DFT results

Within r²SCAN, the (100) surface of ThPt2B2C (I4/mmm) (7.6 Å film) is found to have an electron work function of 4.41 eV.
The point defect Pb_In in ordered In0.25Ga0.75P0.75Sb0.25 (Pm) (1-in-4 replacement) was studied in HSE06 (remark: doubtful: it includes the strain energy of another functional's geometry), where its ΔE_sub equals 1.89 eV.
Within GGA-PBEsol, Ce substituting for La in La2BiO2 (I4/mmm) (25% Ce) (remark: doubtful: the average over energy may be far from the value at the Fermi level itself, and can even change the other way) is found to have a DOS near EF (about ±0.4 eV) of 1.312 states/eV per atom.
Within HSE06, Fe substituting for Mo (site 2 of 4) in a sheet of TiMo4S8Se2 (1 in 8) is found to have a theoretical largest gap near EF of 0.453 eV and a theoretical ε(lowest unoccupied) − ε(highest occupied) of 0.429 eV.
Within r2SCAN+D3(BJ), the point defect Sb_Te in K3TaSeTe3 (R3m) (1-in-12 replacement) (remark: doubtful: it includes the strain energy of another functional's geometry) is found to have a ΔE_sub of 2.22 eV.
MgNi3 (P-4m2) was studied in PET-OMat-S (machine-learned potential), where its shear modulus (VRH average) equals 65.50 GPa, its E_VRH equals 169.4 GPa, its stiffness matrix element C11 equals 232.2 GPa, its stiffness matrix element C12 equals 76.44 GPa, its stiffness matrix element C13 equals 102.1 GPa and its stiffness matrix element C33 equals 202.6 GPa.
The neutral point defect Vac_F in NaMgCuF6 (P312) (27-atom supercell, referenced to the pure elements) was studied in r²SCAN, where its formation energy equals 2.58 eV.
Within HISS, the SrSnO3(110) surface (Cmcm) (thickness t = 6.1 Å) is found to have a theoretical bandgap energy of 4.21 eV. Experiment gives bulk SrSnO3 (Pnma) a band gap of 4.16 eV.
Within HSE06, the BaMn3As3(10-10) surface (P63/m) (thickness t = 15.0 Å) (remark: doubtful: the result may owe much to the strain of another method's geometry) is found to have a largest on-site spin moment of 3.644 μ_B.
Within HSE06, the IrPt4Pd3(100) surface (I4/mmm) (thickness t = 9.7 Å) is found to have an electron work function of 5.47 eV.
Within r²SCAN, the ordered In0.2Al0.8P(100) surface (I-4) (thickness t = 8.8 Å) is found to have a surface energy per unit area of 1.66 J/m2.
Within r²SCAN, the point defect Ta_In in InSb-I (1-in-16 replacement) is found to have an a-axis length of 6.544 Å, an average of the 4 shortest interatomic distances from the doping site of 2.742 Å and an atomic volume change ΔΩ/Ω0 of -0.582 %.
The point defect Ta_Sn in Cr3Si-type Mo3Sn (1-in-8 replacement) was studied in GGA-PBEsol, where its ΔE_sub equals 0.17 eV.
Cd substituting for Ga (site 1 of 3) in Ga3AlP2Sb2 (R3m) (1 in 12) was studied in r2SCAN+SOC (remark: doubtful: it includes the strain energy of another functional's geometry), where its ΔE_sub equals 0.34 eV.
S substituting for O (site 4 of 8) in Ca3LaTi4O12 (Pm) (1 in 24) was studied in LDA, where its DOS near EF (about ±0.4 eV) equals 0.230 states/eV per atom.
the Cs2KI3(11-20) surface (P-3m1) (thickness t = 10.5 Å) was studied in GGA-PBEsol, where its ionization potential (IP) equals 5.27 eV.